When a (100) slab of Cu3Ag4 (space group I4mm) (4.2 Å thin film) is calculated with HSE06, the mean density of states in a window of roughly ±0.2 eV centred on E_F is 0.246 states/eV per atom. We ran r²SCAN+rVV10 on a two-dimensional structure of Hf3S2SeTe3 (space group P31m) (3 ML) and found that its ionization energy is 4.87 eV.